We ran rev-vdW-DF2 on Pt filling a single Rh vacancy 0.5 Å beneath the MnP-type RhSi(011) surface with Si termination (axes b < a < c) and found that its height of Pt above the clean surface's top atoms is -0.49 Å, its displacement of Pt from the lattice site is 0.06 Å, its distance from Pt to the nearest Si is 2.43 Å, its distance from Pt to the nearest Rh is 2.80 Å, its Bader charge of Pt is -1.17 e and its largest displacement of a host atom is 0.09 Å.

When CH3C(CH)CHC(CH2)CH3(ads) → CH3C(CH)CHC(CH)CH3(ads) + H(ads) on the Ru(10-15) surface is calculated with harmonic transition-state theory on RPBE//rev-vdW-DF2, the log10 of the forward rate constant in s⁻¹ (200 °C) is 9.8, the log10 of the forward rate constant in s⁻¹ (300 °C) is 10.3, the log10 of the forward rate constant in s⁻¹ (400 °C) is 10.7 and the log10 of the backward rate constant in s⁻¹ (300 °C, per site at unit coverages) is 6.5.

We ran HSE06 on r2SCAN geometries on a Zn atom (neighbours O at 1.95, 1.96, 1.98 and 2.14 Å; H at 1.73 Å; nearest metal Ga at 2.88 Å; 1.73 Å from the defect) at interstitial H (charge 0; as H on metal; nearest metals Zn at 1.7 Å, In at 2.6 Å, In at 2.7 Å, Zn at 3.0 Å and Ga at 3.0 Å) in a-In–Ga–Zn–O with cation ratio In:Ga:Zn = 3:1:2 (remark: a learned potential made the glass; the structure isn't a minimum in HSE06; the isotropic part lacks core polarization; this form is never the stable one in HSE06) and found that its isotropic ⁶⁷Zn hyperfine coupling is -35.6 MHz, its principal ⁶⁷Zn hyperfine value (smallest in size) is -11.3 MHz, its principal ⁶⁷Zn hyperfine value (middle in size) is -43.8 MHz and its principal ⁶⁷Zn hyperfine value (largest in size) is -51.7 MHz.

We ran detailed balance with unit sticking on r2SCAN+rVV10//rev-vdW-DF2 on CH2NH adsorbed on Mo(111) (remark: the same calculation in rev-vdW-DF2 missed its lab check on binding energies) and found that its log10 of the desorption rate constant in s⁻¹ (200 °C) is -10.0, its log10 of the desorption rate constant in s⁻¹ (300 °C) is -5.2 and its log10 of the desorption rate constant in s⁻¹ (400 °C) is -1.9.

When [Pd(NH3)2(H2O)2]2+ (solvent: water) (square planar, singlet) is calculated with ωB97M-V/SMD//B3LYP-D4 with no outer waters, the HOMO energy is -10.513 eV, the LUMO energy (may be a diffuse state) is -0.281 eV, the continuum solvation energy is -919.3 kJ/mol and the dipole moment (about the center of mass) is 1.99 D.

When SiH3(NiPr2) on fluorinated m-HfO2(001) (7.6 bridging F/nm²) (coverage 0.95 per nm², intact) is calculated with r2SCAN+rVV10 (remark: one of several forms of this termination; the surface is metastable, as it has a lower form), the shortest bond from adsorbate H to surface Hf is 2.14 Å, the largest change in Si-H bond length on adsorption is 0.037 Å and the largest change in Si-N bond length on adsorption is -0.019 Å.

We ran detailed balance with unit sticking on r2SCAN+rVV10//rev-vdW-DF2 on Hdmap adsorbed on Si-terminated NiSi2(111) (Hdmap: 1-dimethylamino-2-propanol) (remark: the same calculation in rev-vdW-DF2 missed its lab check on binding energies) and found that its log10 of the desorption rate constant in s⁻¹ (200 °C) is 5.8, its log10 of the desorption rate constant in s⁻¹ (300 °C) is 7.8 and its log10 of the desorption rate constant in s⁻¹ (400 °C) is 9.2.

We ran scalar-relativistic LDA on the rubidium–platinum neutral-atom pair in isolation (lowest electronic state found, head-on collision, by centre-of-mass energy) (remark: not checked against measurements) and found that its distance of closest approach (at 300 eV) is 0.947 Å, its distance of closest approach (at 1000 eV) is 0.706 Å and its distance of closest approach (at 3000 eV) is 0.517 Å.

We ran CCSD(T)//ωB97X-D3(BJ) on the gas-phase dissociation SiMe2(OMe) → SiMe(OMe) + CH3 (remark: not checked against measurements) and found that its bond dissociation energy at 0 K is 2.15 eV.

We ran rev-vdW-DF2 on the reaction C6H6* → cyclo[CCHCHCHCHCH]* + H* on Si-terminated hexagonal MoSi2(10-11) (remark: not checked against measurements) and found that its reaction energy (each species adsorbed separately) is -0.26 eV.

We ran DD-PBE0 on r2SCAN+rVV10 geometries on TiO2 (anatase) ((100) film at 0% biaxial strain, space group I41/amd) (remark: not checked against measurements) and found that its calculated band gap is 3.50 eV.

When the reaction BH3* + Cl* → BH2* + HCl* on Ni(111) is calculated with RPBE//rev-vdW-DF2 (remark: probably too high; only an estimate, as no saddle converged), the activation barrier from the separately adsorbed reactants is 1.47 eV.